First-principles data

Calculations on cubic F₆GaSc in Fm3̄m, cubic with SOGGA11 yield an energy of formation of -3.07 eV/atom.

Calculations on orthorhombic CaCd₂Hg₂S₅ in Imm2, orthorhombic with PBEsol yield an energy of formation of -0.70 eV/atom.

Calculations on orthorhombic La₂S₂Se in Immm, orthorhombic with WC yield an energy of formation of -2.12 eV/atom.

With LDA, we obtain for rhombohedral Al₂AsIn₂P₃ in R3m, rhombohedral an energy of formation of -0.36 eV/atom.

With MACE-MPA-0 (machine-learned potential), we obtain for monoclinic Cu₂MgSSe₃Si in Cm, monoclinic an energy of formation of -0.58 eV/atom.

With WC, we obtain for monoclinic Ba₂C₂Te in C2/m, monoclinic an energy of formation of -0.68 eV/atom.

Calculations on hexagonal CHf₂P in P6₃/mmc, hexagonal with HSE06 yield an energy of formation of -1.23 eV/atom.

Calculations on tetragonal B₂InN₄Sc in I4̄2m, tetragonal with RPA@r2SCAN yield an energy of formation of -0.43 eV/atom.

Calculations on trigonal Cl₆InSb in P312, trigonal with RPA@r2SCAN yield an energy of formation of -1.08 eV/atom.

With PBEsol, we obtain for TiCuAl2 in P4mm an energy of formation of -0.20 eV/atom.

With HSE06, we obtain for tetragonal Mo₂Nb₃Ru in P4/mmm, tetragonal (remark: doubtful: it includes the strain energy of another functional's geometry) an energy of formation of -0.28 eV/atom.

Calculations on VRh2 in Cmcm with r2SCAN yield an energy of formation of -0.36 eV/atom.

Calculations on rhombohedral AgPSr₂ in R3̄m, rhombohedral with HSE06 yield an energy of formation of -0.72 eV/atom.

With MS-PBEl, we obtain for Pb2SiGe2C in P3m1 an energy of formation of 0.66 eV/atom.

Calculations on tetragonal CrIr₆Ti in P4/mmm, tetragonal with rMS-RPBEl yield an energy of formation of -0.47 eV/atom.

Calculations on La3NOSeS in Cm with LDA (remark: doubtful: it includes the strain energy of another functional's geometry) yield an energy of formation of -2.46 eV/atom.

With HSE06, we obtain for TaSnSe2 in P-6m2 an energy of formation of -0.71 eV/atom.

With r2SCAN, we obtain for tetragonal CN₃TiW₃ in P4mm, tetragonal an energy of formation of -0.43 eV/atom.

With HSE06, we obtain for monoclinic AuO₂Rb in C2/m, monoclinic an energy of formation of -0.70 eV/atom.

Calculations on SrAu3Ag2 in P6/mmm with AM05 yield an energy of formation of -0.34 eV/atom.

Calculations on trigonal CSi₅ in P3m1, trigonal with BLYP (remark: doubtful: it includes the strain energy of another functional's geometry) yield an energy of formation of 0.27 eV/atom.

With SCAN+rVV10, we obtain for SrGe2Br3Cl3 in Cm (remark: doubtful: the cells may differ in a second way, such as a distortion that only some of them made, so their differences needn't come from the stated change) an energy of formation of -1.43 eV/atom.

With AM05, we obtain for tetragonal Au₄Mn in I4/m, tetragonal (remark: doubtful: it includes the strain energy of another functional's geometry) an energy of formation of -0.04 eV/atom.

Calculations on monoclinic CTaV in Cm, monoclinic with SCAN+rVV10 yield an energy of formation of -0.54 eV/atom.

Calculations on tetragonal CaGeMg in P4/nmm, tetragonal with r2SCAN yield an energy of formation of -0.64 eV/atom.

With PBEsol, we obtain for YSbV2O8 in I-4m2 an energy of formation of -2.51 eV/atom.

With RPA@r2SCAN, we obtain for tetragonal Al₂PdRh₃Ta₂ in I4mm, tetragonal an energy of formation of -0.78 eV/atom.

With RPA@r2SCAN, we obtain for tetragonal copper(I) tetrathiophosphate in I4̄2m, tetragonal an energy of formation of -0.44 eV/atom.

With rev-vdW-DF2, we obtain for orthorhombic ordered Zr₀.₂₅Ti₀.₇₅ in Cmcm, orthorhombic (remark: doubtful: it includes the strain energy of another functional's geometry) an energy of formation of 0.05 eV/atom.

Calculations on monoclinic Hf₂Se₄Te₂Ti in C2/m, monoclinic with r2SCAN+D3(BJ)-ATM+SOC yield an energy of formation of -1.26 eV/atom.

Calculations on AgKH2 in R3m with vdW-DF3-opt2 yield an energy of formation of 0.25 eV/atom.

With r2SCAN, we obtain for Cs2TaOBr3Cl2 in Fmm2 an energy of formation of -2.04 eV/atom.